The (102) surface of ZnIn2GeN4 (I-42m) was studied in DFT (r2SCAN), where its ionization energy equals 5.2 eV.
a ZrCoSi(11$\bar{2}$1) slab (P$\bar{6}$2m, #189) (NSP calculation) was studied in DFT-PBEsol, where its surface energy equals 2.2 J/m2.
BaSrCoUO$_6$ (P$\bar{1}$, #2) was studied in r2SCAN+U (remark: or more), where its electron mass in the lightest direction equals 50.00 mₑ and its electron mass in the heaviest direction equals 50 mₑ.
Within r2SCAN+U, BaLa$_2$Fe$_2$O$_7$ (P4$_2$/mnm, #136) is found to have a density of 6.55 g/cm³ and an energy above competing phases of -16 meV/atom.
Within DFT-PBEsol, Sc$_3$As$_2$Se (Immm, #71) is found to have a net magnetic moment of 0.0 μB/atom.
Al$_2$TaMo$_2$N$_6$ (Cmcm, #63) was studied in DFT (r2SCAN), where its shear modulus equals 192 GPa and its Young's modulus equals 467 GPa.
In$_2$Ti$_2$O$_7$ (Fd$\bar{3}$m, #227) was studied in DFT (r2SCAN), where its bulk modulus equals 206 GPa.
Within RPBE, a Ni$_5$AlGe(001) slab (P4/mmm, #123) (slab: large) is found to have an adsorption energy of C by RPBE of 0.65 eV, an adsorption energy of O by RPBE of -0.17 eV and an adsorption energy of C less that of O by RPBE of 0.82 eV.
Within DFT (r2SCAN), Ba8La4Cu3O6N6 (Immm) is found to have a formation energy of -1.8 eV/atom.
Within DFT (r2SCAN), YHf$_2$N$_2$ (R$\bar{3}$m, #166) is found to have a volume of 15 Å³/atom.
Na$_4$Al$_3$Ge$_3$O$_{14}$H (Cc, #9) (NSP calculation) was studied in DFT (r2SCAN), where its formation energy equals -2.2 eV/atom.
Within the study of doping limits (r2SCAN+rVV10, against HSE06's band edges), Pb4Pt3Sn5O24 (P2) is found to have a p-type doping limit above the valence-band top of -0.31 eV.
a LaHfN$_2$(10$\bar{1}$7) slab (R$\bar{3}$m, #166) was studied in DFT (r2SCAN), where its work function equals 2.0 eV.
Within r2SCAN+rVV10, an InH$_2$F$_5$(001) slab (P2$_1$/m, #11) is found to have a semilocal ionisation energy of 10.63 eV and a semilocal electron affinity of 4.80 eV.
Cs$_2$Mg$_2$CoSb$_3$O$_{12}$ (P$\bar{1}$, #2) was studied in hybrid DFT (HSE06), where its computed least direct gap equals 3.98 eV.
Sr5Sc12TeSe24 (P1) was studied in HSEsol, where its volume equals 27 Å³/atom.